At the SOGGA level, Zn5SSe4 (I-4m2) shows a mean electron effective mass of 0.11 m_e.
At the DFT-LDA level, Rb3Cl2Br (No. 164) shows a mean electron effective mass of 0.37 m_e.
According to MS1, Ba5Bi2O2 (No. 123) has a mean electron effective mass of 0.18 m_e.
According to r²SCAN, Ga2Al2B3As7 (No. 119) has a mean electron effective mass of 0.28 m_e.